crystal & system & functional & (2-/1-) CTL above the VBM [eV] & (2-/1-) CTL below the CBM [eV] & experimental value \\
\hline
4H-SiC & substitutional Cr impurity at the Si site, quasi-cubic Si site, spin moment 3 μB in charge state -1 and 4 μB in charge state -2 & HSE06 hybrid DFT & 3.01 & 0.13 & SiC (4H, P63mc): defect level below the conduction band = 0.15 eV (for Cr, double acceptor, (-/2-) charge transition, hexagonal site, 51Cr implanted, DLTS) \\